First-principles data

[PBE+D3(BJ)] TlGaS2 in P-6m2: me* = 0.09 m_0
[PBE+D3(BJ)] Cd2Zn2S3Se in P3m1, +3.6% uniaxial strain along [1-100]: me* = 0.14 m_0